Calculated properties

crystal, space group, case, functional, remark, result
monoclinic hafnium(IV) oxide, P2₁/c, "substitutional lanthanum on the hafnium site, charge +2, spin 3/2, about C1 symmetry, nucleus: Hf with 7 O at 2.00 to 2.31 Å, 6.61 Å from the atom with the most spin", r2SCAN on HSE06 geometries, "a lower, rearranged state exists", net spin on the atom (in its Voronoi cell) -0.012 electrons
diamond (carbon), -, "arsenic–vacancy pair, charge +1, spin 1, about D3d symmetry, nucleus: C with 4 C at 1.54 to 1.56 Å, 1.54 Å from the atom with the most spin, mean of 6 alike", r2SCAN on HSE06 geometries, -, net spin on the atom (in its Voronoi cell) 0.001 electrons
diamond cubic elemental silicon, -, "substitutional beryllium impurity, charge -1, spin 1/2, about C3v symmetry, nucleus: Si with 4 Si at 2.36 to 2.37 Å, 3.93 Å from the atom with the most spin, mean of 3 alike", HSE06 hybrid DFT, probably depends on the cell's size, net spin on the atom (in its Voronoi cell) 0.027 electrons; net s spin on the atom (in its PAW sphere) 0.001 electrons; net p spin on the atom (in its PAW sphere) 0.013 electrons; net d spin on the atom (in its PAW sphere) 0.001 electrons
β-trisilicon tetranitride, P6₃/m, "carbon at an interstitial site, charge +1, spin 1/2, about C1 symmetry, nucleus: Si with 3 N at 1.71 to 1.74 Å and 1 C at 1.82 Å, 1.82 Å from the atom with the most spin", PBEsol on HSE06 geometries, -, net spin on the atom (in its Voronoi cell) 0.014 electrons
alpha-quartz SiO2, P3221, "interstitial Fe, charge +2, spin 2, about C1 symmetry, nucleus: Si with 4 O at 1.60 to 1.68 Å, 3.6 Å from the atom with the most spin", DD-PBE0 on HSE06 geometries, -, net spin on the atom (in its Voronoi cell) 0.002 electrons
indium gallium zinc oxide (InGaZnO₄), P2/m, "gallium-site vacancy neighboring hydrogen at an interstitial site, Ga and Zn ordered in rows, charge -1, spin 1/2, about C1 symmetry, nucleus: O with 2 Ga at 1.89 to 2.18 Å and 2 Zn at 1.98 to 1.99 Å, 2.55 Å from the atom with the most spin", r2SCAN on HSE06 geometries, this charge is never the stable one, net spin on the atom (in its Voronoi cell) 0.089 electrons
Si2N2O, Cmc21, "C on N's site next to interstitial H, charge -1, spin 1/2, about C1 symmetry, nucleus: Si with 1 O at 1.64 Å, 2 N at 1.73 to 1.74 Å and 1 C at 1.78 Å, 2.44 Å from the atom with the most spin", r2SCAN on HSE06 geometries, this charge is never the stable one, net spin on the atom (in its Voronoi cell) 0.024 electrons
4H-carborundum, P6₃mc, "substitutional iron on the silicon site, 4H polytype, charge -2, spin 2, on the hexagonal site of Si, about Cs symmetry, nucleus: Si with 4 C at 1.81 to 1.91 Å, 3.08 Å from the atom with the most spin", PBEsol on HSE06 geometries, sensitive to the k-mesh, net spin on the atom (in its Voronoi cell) 0.017 electrons